Formula, Symmetry, System, Method, Result
SrMgTe2, R-3m, -, MGGAC, average electron effective mass 0.39 m0
ZnNbPt2, P4/mmm, -, LAK, formation enthalpy -0.69 eV/atom
NiB2, P63/mmc, -, r2SCAN+SOC, average volume per atom 8.0 Å3/atom
ZrSSe, P21/m, +1.5% isotropic strain within the (100) plane, r2SCAN+D3(BJ), average volume per atom 24.9 Å3/atom